{"formula": "m-HfO2 (010) slab in vacuum (P21/c, 6 cation layers)", "case": "with 1 HF taken up on each face per 26 Å² cell", "xc": "one-shot HSE06 on r2SCAN+rVV10 orbitals and geometries", "remark": "this method missed its lab check; sensitive to the arrangement of H; the k-mesh can miss a band edge", "IE from the bulk valence band edge (two-face mean) [eV]": 8.61}
{"formula": "unsupported 6-cation-layer ZrO2 (100) slab cleaved from the antipolar Pbca phase", "case": "indexed on a 10.1 × 5.3 × 5.1 Å cell, with 4 H2O taken up on each face per 27 Å² cell", "xc": "one-shot HSE06 on r2SCAN+rVV10 orbitals and geometries", "remark": "not checked against measurements; some molecules are loosely bound and turn easily; sensitive to the arrangement of H; the k-mesh can miss a band edge", "E_vac − E_VBM averaged over both surfaces [eV]": 8.71, "E_vac − E_CBM averaged over both faces [eV]": 3.00, "calculated E_g (counting any surface states) [eV]": 5.7}
{"formula": "freestanding (001)-oriented tetragonal Hf0.5Zr0.5O2 (P42/nmc) thin film with a thickness of 6 cation layers", "case": "indexed on a 3.6 × 3.6 × 5.2 Å cell, Hf and Zr in alternate planes, with 1 H2O taken up on each face per 26 Å² cell", "xc": "one-shot HSE06 on r2SCAN+rVV10 orbitals and geometries", "remark": "not checked against measurements; the film left that phase as it relaxed, and what it became depends on the search; sensitive to the arrangement of H; the k-mesh can miss a band edge", "IE (higher-E_vac face) [eV]": 7.88, "E_vac − E_VBM at the surface with the lower E_vac [eV]": 7.69, "E_vac − E_CBM at the surface with the higher vacuum level [eV]": 2.25, "electron affinity E_ea of the termination with the lower vacuum energy [eV]": 2.05, "calculated E_g (counting any surface states) [eV]": 5.6}